DFT results

r2SCAN+SOC + Boltzmann transport with a constant mean free path predicts that Rh8Zn5B4 (space group Cmmm) (r²SCAN geometry, c < a < b setting) (remark: the same calculation in r2SCAN missed its lab check; so anisotropic that a polycrystal's value can lie far from the mean) has a weak-field ordinary Hall coefficient at 295 K with the magnetic field along the a axis of 3.44 ×10⁻¹⁰ m³/C, an ordinary low-field Hall coefficient R_H for B ∥ b at 295 K (negative for electrons) of 1.44 ×10⁻¹⁰ m³/C, an initial slope dρ_H/dB of the ordinary Hall resistivity at 295 K for B ∥ c (negative if electron-like) of -0.450 ×10⁻¹⁰ m³/C and an orientation-averaged normal Hall coefficient at 295 K (low field, negative for n-type conduction) of 1.48 ×10⁻¹⁰ m³/C.
r2SCAN+rVV10 gives a single Rh adatom on freestanding graphene with one C vacancy, lattice expanded 6% in both in-plane directions (remark: not checked against measurements; leaving the opening costs more) a permeation barrier across the sheet, referenced to the landing site of 1.42 eV.
r2SCAN with HSE06 band edges predicts that scandium substituting for magnesium in rocksalt MgO (μ_i = μ_i(pure element) for every species) (remark: not checked against measurements) has a formation energy with the Fermi level at midgap of -1.67 eV and a stable charge state q at midgap E_F of 1 e.
r2SCAN+rVV10 predicts that H2O adsorbed on fluorinated α-Al2O3(1-102), with 8.2 terminal F and 8.2 bridging F per nm² (coverage 0.82 per nm², intact) (remark: the surface is metastable, as it has a lower form; a bond of the surface opens) has a closest bonding distance of adsorbate O to surface Al of 1.85 angstrom, a shortest donor-H-to-acceptor distance in O-H···F hydrogen bonds from the adsorbate of 1.56 angstrom and a largest change in O-H bond length on adsorption of 0.041 angstrom.
HSE06 on r2SCAN+rVV10 geometries gives an unsupported 6-cation-layer (010) slab cleaved from ferroelectric o-HfO2 (Pca21) (c-axis polarization, 2 NH3 added to each side of the slab, in-plane cell area 26 Å²) (remark: not checked against measurements; sensitive to the arrangement of H) a magnitude of the vacuum potential step across the slab of 0.01 eV and a change in ionization potential relative to the bare film (from the bulk VBM, averaged over both surfaces) of -2.60 eV.
r2SCAN+rVV10//rev-vdW-DF2 predicts that chain-C6 adsorbed on Al-terminated RuAl(100) (chain-C6: a chain of bare carbon atoms) (remark: the same calculation in rev-vdW-DF2 missed its lab check) has a reaction energy of formation from gaseous CH4 and gaseous H2 of 12.89 eV.
harmonic transition-state theory on RPBE//rev-vdW-DF2 gives the reaction Cu(hfac)2* → Cu(CF3C(O)CC(CF3)O)(hfac)* + H* on Al-terminated θ-CuAl2(001) precovered with 21.9 Cu per nm² (1.83 nm² cell, hfac: hexafluoroacetylacetonate) (remark: the surface itself rearranges; the layer rearranges into a lower form than its reference; it may split as it lands; counts from the reactant's rearranged layer; the layer is metastable; may be too fast, as any rise to the separated fragments isn't counted) a log10 k_f(200 °C) in s⁻¹ of -8.8, a log10 k_f(300 °C) in s⁻¹ of -5.1 and a log10 k_f(400 °C) in s⁻¹ of -2.6.
ωB97M-V/SMD//B3LYP-D4 with 12 explicit outer waters predicts that [Co(C3H4N2)(H2O)5]²⁺(aq) ⇌ [Co(C3H4N2)(OH)(H2O)4]⁺(aq) + H⁺(aq) (ligand, in any protonation state: imidazole) (remark: this method missed its lab check; the method's mean absolute error on like measurements is 1.6 log units) has a negative base-10 logarithm of the acid dissociation constant at 25 °C of 9.3 and a standard reaction Gibbs energy at 25 °C of 53.0 kJ mol⁻¹.